First-principles data

r2SCAN + T-matrix and Boltzmann transport gives N on C's site in 3C-SiC (F-43m) (charge +1, no free-carrier scattering) (remark: this method missed its lab check on dopants that give free carriers; the defect's scattering is probably a little low; the change in the bonds probably reaches beyond the atoms calculated) a threshold defect concentration (10% decrease in lattice thermal conductivity κ_lat, 300 K) of 2.8e+20 cm^-3.